Co5 Ni1 (Cm, #8)
functional: r2SCAN
Co 3d PDOS at EF (states/eV/Co atom): 0.72
Ni 3d PDOS at EF (states/eV/Ni atom): 0.53

L21 Ni₂FeAl
functional: r2SCAN
Ni 3d PDOS at EF (states/eV/Ni atom): 0.92
Fe 3d PDOS at EF (states/eV/Fe atom): 1.33
Al 3p PDOS at EF (states/eV/Al atom): 0.38

CaNb6Sn6 (P6/mmm)
functional: r2SCAN
Ca 3d PDOS at EF (states/eV/Ca atom): 0.21
Nb 4d PDOS at EF (states/eV/Nb atom): 0.59
Sn 5s PDOS at EF (states/eV/Sn atom): 0.017
Sn 5p PDOS at EF (states/eV/Sn atom): 0.15

ordered Cs₀.₅K₁.₅UTe₃ (C2/m, #12)
functional: r2SCAN+rVV10
U 6d PDOS at EF (states/eV/U atom): 0.051
U 5f PDOS at EF (states/eV/U atom): 0.81
Te 5s PDOS at EF (states/eV/Te atom): 0.004
Te 5p PDOS at EF (states/eV/Te atom): 0.056

Cs1 Sb1 Tl1 (P-1, #2)
functional: r2SCAN+rVV10
Tl 6s PDOS at EF (states/eV/Tl atom): 0.001
Tl 6p PDOS at EF (states/eV/Tl atom): 0.020
Sb 5s PDOS at EF (states/eV/Sb atom): 0.001
Sb 5p PDOS at EF (states/eV/Sb atom): 0.040

Tl2Cr2GeTe6 (C2/m)
functional: r2SCAN+rVV10
Tl 6s PDOS at EF (states/eV/Tl atom): 0.14
Tl 6p PDOS at EF (states/eV/Tl atom): 0.073
Cr 3d PDOS at EF (states/eV/Cr atom): 0.19
Ge 4s PDOS at EF (states/eV/Ge atom): 0.19
Ge 4p PDOS at EF (states/eV/Ge atom): 0.045
Te 5s PDOS at EF (states/eV/Te atom): 0.006

Al2 B28 In1 (P1, #1)
functional: r2SCAN
In 5s PDOS at EF (states/eV/In atom): 0.53
In 5p PDOS at EF (states/eV/In atom): 0.035
Al 3p PDOS at EF (states/eV/Al atom): 0.034
B 2p PDOS at EF (states/eV/B atom): 0.025

LaIn2Bi (P4/mmm)
functional: r2SCAN+rVV10
La 5d PDOS at EF (states/eV/La atom): 0.50
La 4f PDOS at EF (states/eV/La atom): 0.14
In 5s PDOS at EF (states/eV/In atom): 0.096
In 5p PDOS at EF (states/eV/In atom): 0.32
Bi 6s PDOS at EF (states/eV/Bi atom): 0.040
Bi 6p PDOS at EF (states/eV/Bi atom): 0.34

WMnPt2 (P4/mmm)
functional: r2SCAN
W 5d PDOS at EF (states/eV/W atom): 0.91
Mn 3d PDOS at EF (states/eV/Mn atom): 0.39
Pt 5d PDOS at EF (states/eV/Pt atom): 0.33

NpFeC2 (Amm2)
functional: r2SCAN
Np 6d PDOS at EF (states/eV/Np atom): 0.33
Np 5f PDOS at EF (states/eV/Np atom): 0.72
Fe 3d PDOS at EF (states/eV/Fe atom): 1.01
C 2p PDOS at EF (states/eV/C atom): 0.14

Cr1 Fe1 V4 (C2/m, #12)
functional: r2SCAN
V 3d PDOS at EF (states/eV/V atom): 0.52
Cr 3d PDOS at EF (states/eV/Cr atom): 0.37
Fe 3d PDOS at EF (states/eV/Fe atom): 0.23

Au2 Ca1 Cu1 In3 Y2 (Amm2, #38)
functional: r2SCAN
Ca 3d PDOS at EF (states/eV/Ca atom): 0.40
Y 4d PDOS at EF (states/eV/Y atom): 0.72
Cu 3d PDOS at EF (states/eV/Cu atom): 0.063
Au 5d PDOS at EF (states/eV/Au atom): 0.059
In 5s PDOS at EF (states/eV/In atom): 0.038
In 5p PDOS at EF (states/eV/In atom): 0.40